DFT results

compound  system  theory  remark  segregation energy from substitutional solution in bulk copper (negative when the solute is bound) [eV]
Mg at the Σ5 (001) twist grain boundary in fcc Cu  substituting for Cu 1.1 Å from the boundary plane, one solute atom per 0.64 nm²  r2SCAN  this method missed its lab check  -0.25